Simulation summary

At the transition-state theory on ωB97M-V//r²SCAN+rVV10 level, the reaction O-Mn(C5H5)* + NH3 → O-Mn(NH2)* + CpH (co-reactant's ligand exchange; following O-H* + MnCp2 → O-Mn(C5H5)* + CpH; the grafted Mn is bonded to one O and one OH of the surface) on α-cristobalite SiO2(101) with 4.9 single silanols per nm² (1.63 nm² cell) (remark: r2SCAN+rVV10 missed its lab check on barriers; the products lie above the transition state; the reference surface isn't in its lowest form) shows a log10 of the number of barrier crossings per second per free site from the gas at 1 Torr, 200 °C of -3.4, a log10 of the number of barrier crossings per second per free site from the gas at 1 Torr, 300 °C of -2.4, a log10 of the number of barrier crossings per second per free site from the gas at 1 Torr, 400 °C of -1.7, a lg(k/s⁻¹), adsorbed state → TS, at 100 °C of -7.4, a lg(k/s⁻¹), adsorbed state → TS, at 200 °C of -3.3 and a lg(k/s⁻¹), adsorbed state → TS, at 300 °C of -0.6.